DFT results

orthorhombic PtNiSi2 in Pmn21, #31, (100) slab, 7.0 Å thick film | PBEsol | work function 4.93 eV
tetragonal Ti3CN2 in I4/mmm, #139, (001) slab, 19.1 Å thick film | RPBE | work function 2.75 eV
tetragonal NbP in I41md, #109, (110) slab, 3.5 Å thick film | LDA | work function 4.55 eV
orthorhombic Pt2GeSi in Pmma, #51, (100) slab, 4.9 Å thick film | rev-vdW-DF2 | work function 5.14 eV
TaV4, thin (110)-oriented layer, ~8 Å thick ({321} of the parent cubic lattice) | PBEsol | work function 4.29 eV
TaNb3C4 in R-3m, (11-20) surface, 6.3 Å film | r²SCAN | work function 4.00 eV
tetragonal HfWO4 in P4/mmm, #123, (101) slab, 5.7 Å thick film | PBEsol | work function 3.79 eV
orthorhombic Ti2CSi in Pmn21, #31, (100) slab, 7.5 Å thick film | PBE | work function 3.74 eV
1T-NbS2 in P-3m1, #164, two-dimensional crystal, 1 layer thick | PBEsol | work function 5.40 eV
Sr, thin (10-10)-oriented layer, ca. 7 Å thick, outermost strontium exchanged for calcium | vdW-DF2 | work function 1.48 eV
orthorhombic TaVN2 in Imm2, #44, (100) slab, 4.3 Å thick film | PBE | work function 3.62 eV
tetragonal IrO2 in P42/mnm, #136, (100) slab, 4.5 Å thick film | PBE | work function 5.95 eV
orthorhombic Co2C in Pnnm, #58, (100) slab, 10.8 Å thick film | PBEsol | work function 4.66 eV
monoclinic MnPSe3 in C2/m, #12, two-dimensional crystal, 1 layer thick | LDA | work function 5.06 eV
Y3Au2, thin (100)-oriented layer, ca. 8 Å thick, outermost gold exchanged for copper | PBE | work function 3.33 eV
rocksalt ZnO in Fm-3m, #225, (110) slab, 7.7 Å thick film | PBE+D3 | work function 5.04 eV [measured: ZnO (wurtzite, P63mc): work function 4.5 eV (nominal, varies with doping and surface)]